Computed values

rhombohedral CrMn2GeS6 [R3, rhombohedral], neutral missing sulfur atom (site 2 of 2), relative to the pure elements, supercell of 30 atoms
functional: HSE06
remark: doubtful: it includes the strain energy of another functional's geometry
formation energy: 0.49 eV

tetragonal Co2LaB2 [I4/mmm, tetragonal], neutral missing lanthanum atom, relative to the pure elements, supercell of 25 atoms
functional: PBEsol
formation energy: 3.99 eV

TaNb7P8 [Cmm2], neutral Ta-on-Nb antisite (site 3 of 4), 32-atom cell, from the pure elements
functional: r2SCAN+SOC
remark: doubtful: it includes the strain energy of another functional's geometry
formation energy: 0.17 eV

hexagonal AlNb6HfC4 [P-6m2, hexagonal], neutral antisite hafnium on the niobium sublattice (site 2 of 3), relative to the pure elements, supercell of 48 atoms
functional: PBEsol
formation energy: -0.39 eV

tetragonal ZnFe8 [I4/mmm, tetragonal], neutral missing iron atom (14-fold site), 27-atom host supercell, Zn-rich regime
functional: HSE06
remark: doubtful: it includes the strain energy of another functional's geometry
formation energy: 1.03 eV

trigonal Zr3HfSe6Te2 [P3m1, trigonal], neutral interstitial tellurium, relative to the pure elements, supercell of 36 atoms
functional: r2SCAN+D3(BJ)
formation energy: 2.39 eV

monoclinic Na2Te3Mo3O16 [C2, monoclinic], neutral missing oxygen atom (site 8 of 8), relative to the pure elements, supercell of 24 atoms
functional: PBEsol
formation energy: 2.64 eV

monoclinic ordered Hf0.75Zr0.25O2 [C2/m, monoclinic], neutral missing oxygen atom (site 1 of 3), relative to the pure elements, supercell of 36 atoms
functional: MACE-MPA-0 (machine-learned potential)
formation energy: 5.67 eV

Ba2Mg4Sn3Ge [P-4m2], neutral Sn interstitial, 30-atom cell, from the pure elements
functional: SOGGA
remark: doubtful: it includes the strain energy of another functional's geometry
formation energy: 1.20 eV

rhombohedral BiTlNa2I6 [R3, rhombohedral], neutral missing sodium atom (site 2 of 2), relative to the pure elements, supercell of 30 atoms
functional: PET-OMat-S (machine-learned potential)
formation energy: 2.73 eV

Ag3ZnAl6 [P-3m1], neutral Al vacancy (site 1 of 3), 40-atom cell, from the pure elements
functional: r2SCAN+rVV10
formation energy: 1.02 eV

triclinic MnTlLi2Br6 [P-1, triclinic], neutral missing bromine atom (site 3 of 3), relative to the pure elements, supercell of 30 atoms
functional: PBEsol
formation energy: 1.04 eV

monoclinic Ge7Si2C3 [Cm, monoclinic], neutral missing germanium atom (site 1 of 7), relative to the pure elements, supercell of 36 atoms
functional: HSE06
remark: doubtful: it includes the strain energy of another functional's geometry
formation energy: 1.20 eV

tetragonal Cs2AsBr5 [I4mm, tetragonal], neutral missing cesium atom, relative to the pure elements, supercell of 32 atoms
functional: PET-OMat-S (machine-learned potential)
formation energy: 3.92 eV

orthorhombic Ge3Si6C [Imm2, orthorhombic], neutral missing silicon atom (site 4 of 6), relative to the pure elements, supercell of 50 atoms
functional: PET-OMAD-S (machine-learned potential)
formation energy: 1.80 eV

tetragonal In6AgBa [P4/mmm, tetragonal], neutral missing barium atom, relative to the pure elements, supercell of 32 atoms
functional: PBEsol+D3(BJ)
remark: doubtful: it includes the strain energy of another functional's geometry
formation energy: 3.73 eV

RuSbP [Pmn21], neutral Sb vacancy, 24-atom cell, from the pure elements
functional: PET-MAD-S 1.6 (machine-learned potential)
formation energy: 2.04 eV

Sc2In3GaN6 [C2/m], neutral Ga-on-Sc antisite, 36-atom cell, from the pure elements
functional: HSE06
remark: doubtful: it includes the strain energy of another functional's geometry
formation energy: 4.06 eV

tetragonal GaRhIrTi [I-4m2, tetragonal], neutral missing gallium atom, relative to the pure elements, supercell of 32 atoms
functional: rev-vdW-DF2
remark: doubtful: it includes the strain energy of another functional's geometry
formation energy: 2.72 eV

orthorhombic GaPt2Ti [Pmmn, orthorhombic], neutral antisite titanium on the platinum sublattice, relative to the pure elements, supercell of 32 atoms
functional: r2SCAN
formation energy: 0.83 eV

orthorhombic Ge7C [Imm2, orthorhombic], neutral antisite carbon on the germanium sublattice (site 2 of 7), 32-atom host supercell, C-rich regime
functional: PBEsol
formation energy: 2.60 eV

orthorhombic Cu2GeSeTe2 [Cmc2_1, orthorhombic], neutral antisite germanium on the selenium sublattice, relative to the pure elements, supercell of 36 atoms
functional: HSE06
remark: doubtful: it includes the strain energy of another functional's geometry
formation energy: 1.39 eV

triclinic Pb3MgS3Se [P1, triclinic], neutral missing lead atom (site 2 of 3), relative to the pure elements, supercell of 32 atoms
functional: PET-MAD-S 1.6 (machine-learned potential)
formation energy: 2.01 eV

tetragonal AgPd4La2Sb3 [P-4m2, tetragonal], neutral missing antimony atom (5-fold site), relative to the pure elements, supercell of 30 atoms
functional: r2SCAN+SOC
remark: doubtful: it includes the strain energy of another functional's geometry
formation energy: 2.32 eV